Calculated properties

Q: What does r2SCAN give for a neutral N interstitial defect (N_i) in ordered Sc2AsSe0.5S0.5 in P2/m (32-atom supercell, referenced to the pure elements)?
A: The formation enthalpy is 0.61 eV.

Q: What does r2SCAN give for the yttrium ruthenium indium germanide Y3RuIn3Ge2 in P-62m?
A: The formation energy per atom is -0.74 eV/atom.